Simulation summary

amorphous In-Ga-Zn oxide (In:Ga:Zn = 2:1:1), O atom (bonded to 4 In; 3.34 Å from the defect) at interstitial H (charge -1; as a hydroxyl; nearest metals Zn at 2.5 Å, Zn at 2.6 Å, In at 2.6 Å, In at 2.8 Å and Ga at 2.8 Å) / HSE06 on r2SCAN geometries (remark: such values missed their lab check; a learned potential made the glass; metals trap two of the electrons, and in HSE06 such forms are almost never as stable as charge +1; includes a lasting rearrangement of the glass; the sign means little, as η is near 1) / quadrupole coupling C_Q of ¹⁷O 3.18 MHz
reduced-density amorphous InGaZnO₄ (ρ = 5.53 g cm⁻³), O atom (bonded to 1 In, 1 Ga and 2 Zn at 1.82 to 2.47 Å), defect-free, quenched sample 1 / LAK on r2SCAN geometries (remark: such values missed their lab check; a learned potential made the glass; the sign means little, as η is near 1) / quadrupole coupling C_Q of ¹⁷O -2.45 MHz
amorphous mixed oxide of indium, gallium and zinc in the atomic proportions 4:2:3, O atom (bonded to 2 In and 1 Ga; 2.76 Å from the defect) at an O vacancy holding one H (charge -1; as H on metal; the missing O was bonded to 2 In and 1 Ga; nearest metals In at 1.9 Å, In at 2.1 Å, Ga at 2.9 Å, In at 3.1 Å and Ga at 3.2 Å) / r2SCAN meta-GGA (remark: such values missed their lab check; a learned potential made the glass; it may ionize in a larger cell; metals trap two of the electrons, and in HSE06 such forms are almost never as stable as charge +1; includes a lasting rearrangement of the glass) / quadrupole coupling C_Q of ¹⁷O 4.57 MHz / field-gradient asymmetry η 0.28
amorphous In-Zn-O with In:Zn = 1:3, O atom (bonded to 2 In and 2 Zn at 2.00 to 2.29 Å), defect-free, quenched sample 3 / r2SCAN meta-GGA (remark: such values missed their lab check; a learned potential made the glass) / quadrupole coupling C_Q of ¹⁷O 1.78 MHz / field-gradient asymmetry η 0.37
amorphous mixed oxide of indium, gallium and zinc in the atomic proportions 1:3:6, O atom (bonded to 3 Zn; 2.84 Å from the defect) at an O vacancy holding two H (charge +2; as one H on metal and a hydroxyl; the missing O was bonded to 1 Ga and 3 Zn; nearest metals Ga at 1.8 Å, Zn at 2.1 Å, Zn at 2.3 Å, Zn at 2.8 Å and Zn at 3.3 Å) / r2SCAN meta-GGA (remark: such values missed their lab check; a learned potential made the glass; the structure isn't a minimum in HSE06) / quadrupole coupling C_Q of ¹⁷O 4.01 MHz / field-gradient asymmetry η 0.44
amorphous mixed oxide of indium, gallium and zinc in the atomic proportions 3:1:2, O atom (bonded to 2 In and 2 Zn at 1.98 to 2.21 Å) (the higher in coupling of 2 such), defect-free, quenched sample 2 / r2SCAN with semicore states (remark: such values missed their lab check; a learned potential made the glass; the sign means little, as η is near 1) / quadrupole coupling C_Q of ¹⁷O 1.98 MHz
amorphous mixed oxide of indium, gallium and zinc in the atomic proportions 1:2:1, O atom (bonded to 1 In and 2 Ga; 3.81 Å from the defect) at interstitial H (charge +1; as a hydroxyl; nearest metals Zn at 2.5 Å, Zn at 2.5 Å, Zn at 2.5 Å, Ga at 3.2 Å and Ga at 3.2 Å) / r2SCAN meta-GGA (remark: such values missed their lab check; a learned potential made the glass) / quadrupole coupling C_Q of ¹⁷O 5.60 MHz / field-gradient asymmetry η 0.62
amorphous mixed oxide of indium, gallium and zinc in the atomic proportions 3:1:1, O atom (bonded to 1 In, 1 Ga and 1 Zn; 3.91 Å from the defect) at an O vacancy holding one H (charge +1; as H on metal; the missing O was bonded to 3 In; nearest metals In at 2.1 Å, In at 2.1 Å, In at 2.1 Å, Ga at 3.5 Å and In at 3.8 Å) / HSE06 on r2SCAN geometries (remark: such values missed their lab check; a learned potential made the glass) / quadrupole coupling C_Q of ¹⁷O 4.19 MHz
amorphous In-Zn-O with In:Zn = 1:1, O atom (bonded to 3 In and 1 Zn at 1.95 to 2.30 Å), defect-free, quenched sample 3 / r2SCAN with semicore states (remark: such values missed their lab check; a learned potential made the glass) / quadrupole coupling C_Q of ¹⁷O -1.80 MHz
amorphous In-Ga-Zn oxide (In:Ga:Zn = 1:1:4), O atom (bonded to 1 Ga and 2 Zn; 2.72 Å from the defect) at interstitial H (charge -1; as H on metal; nearest metals Zn at 1.6 Å, Zn at 2.0 Å, Zn at 2.5 Å, Zn at 2.7 Å and Zn at 3.1 Å) / r2SCAN meta-GGA (remark: such values missed their lab check; a learned potential made the glass; usually not the lowest form at this charge; the sign means little, as η is near 1) / quadrupole coupling C_Q of ¹⁷O -3.37 MHz / field-gradient asymmetry η 0.99
amorphous In-Ga-O with In:Ga = 2:1, O atom (bonded to 3 In and 1 Ga at 2.04 to 2.26 Å), defect-free, quenched sample 2 / r2SCAN meta-GGA (remark: such values missed their lab check; a learned potential made the glass) / quadrupole coupling C_Q of ¹⁷O -1.65 MHz / field-gradient asymmetry η 0.65
amorphous Ga-Zn-O with Ga:Zn = 1:5, O atom (bonded to 1 Ga and 3 Zn; 3.40 Å from the defect) at an O vacancy holding two H (charge +2; as one H on metal and a hydroxyl; the missing O was bonded to 4 Zn; nearest metals Zn at 2.1 Å, Zn at 2.2 Å, Zn at 2.3 Å, Zn at 2.8 Å and Zn at 3.7 Å) / LAK on r2SCAN geometries (remark: such values missed their lab check; a learned potential made the glass) / quadrupole coupling C_Q of ¹⁷O -1.44 MHz
amorphous In-Zn oxide (In:Zn = 2:1), O atom (bonded to 4 In; 3.21 Å from the defect) at an O vacancy (charge 0; the missing O was bonded to 3 In; nearest metals In at 1.7 Å, In at 1.8 Å, In at 2.8 Å, In at 3.3 Å and In at 3.7 Å) / LAK on r2SCAN geometries (remark: such values missed their lab check; a learned potential made the glass; the sign means little, as η is near 1) / quadrupole coupling C_Q of ¹⁷O 1.87 MHz
amorphous In-Ga-O with In:Ga = 1:1, O atom (bonded to 2 In and 1 Ga; 2.93 Å from the defect) at interstitial H (charge -1; as a hydroxyl; nearest metals Ga at 2.6 Å, In at 2.6 Å, In at 2.6 Å, In at 2.7 Å and In at 3.2 Å) / r2SCAN meta-GGA (remark: such values missed their lab check; a learned potential made the glass; it may ionize in a larger cell; metals trap two of the electrons, and in HSE06 such forms are almost never as stable as charge +1) / quadrupole coupling C_Q of ¹⁷O 5.83 MHz / field-gradient asymmetry η 0.29
amorphous In-Zn-O with In:Zn = 5:1, O atom (bonded to 3 In and 1 Zn at 1.88 to 2.33 Å), defect-free, quenched sample 1 / r2SCAN with semicore states (remark: such values missed their lab check; a learned potential made the glass) / quadrupole coupling C_Q of ¹⁷O 3.71 MHz
non-crystalline In₂O₃, O atom (bonded to 3 In at 2.09 to 2.15 Å) (the lower in coupling of 2 such), defect-free, quenched sample 2 / r2SCAN with semicore states (remark: such values missed their lab check; a learned potential made the glass) / quadrupole coupling C_Q of ¹⁷O 3.75 MHz